First-principles data

| crystal | system | functional | remark | outward E<sub>kin</sub> of SiF<sub>2</sub>O after escape (estimate for 18.75 eV recoil) [eV] |
|---|---|---|---|---|
| α-quartz SiO2(0001) with 9.7 geminal silanols per nm², then modified (OH replaced by F: 6.3 per nm²) | recoil ejection of SiF2 from the surface, surface-normal impulse toward the vacuum on all of SiF<sub>2</sub>, linked to the slab by 2 Si–O bonds, its Si located 1.28 Å below the uppermost atom, 1.44 nm² cell at 0 K | r2SCAN molecular dynamics | not checked against measurements | 0.64 |